DFT results

compound  case  method  remark  core-level Ta 4f7/2 binding energy (from the Fermi level, calibrated to one measured line) [eV]
distorted form of the adsorbate-free c-TaN(100) surface  surface Ta atom (bonded to 5 N, and to Cl of the adsorbate; 0.6 Å below the adsorbate-free surface's top heavy atom; one of 2 alike) beside reacted SiH2Cl2 (split into ClH2Si (on Ta) and Cl (on Ta)), coverage 0.65 per nm²  r2SCAN ΔSCF on r2SCAN+rVV10 geometries  its lab check passed, but had no case like this; the thin slab distorts; the surface is metastable, as it has a lower form; the slab is probably too thin, so it may be 0.4 eV off; its calibration, in a metal, may not carry over; other products may be lower  23.95